Simulation summary

| compound | case | functional | remark | initial-state Zr 3d XPS shift produced by the defect at a single atomic site 3.3 Å from its center [eV] | change in O 1s binding energy on introducing the defect (initial-state model, single atom, lower in value of 2 kinds of site 3.4 Å from the defect centre) [eV] | initial-state contribution to the defect-induced O 1s binding-energy shift ΔE_B of an individual atom 3.4 Å from the defect center (algebraically higher of 2 distinct shifts at that distance) [eV] | initial-state O 1s XPS shift produced by the defect at a single atomic site 3.5 Å from its center [eV] |
|---|---|---|---|---|---|---|---|
| monoclinic ZrO2(010) slab contacted on both sides by TiN(001), with a surplus of 5.5 O atoms nm⁻² | interstitial Cl (2.3 Å into the monoclinic ZrO2(010) from the electrode's outer plane; nearest its centre are Cl at 0.0 Å, O at 2.4 Å and Ti at 2.5 Å) in a stack | PBEsol on r2SCAN geometries | atoms' shifts narrowly missed their lab check; one small model of the interface | -0.12 | -0.12 | -0.04 | 0.01 |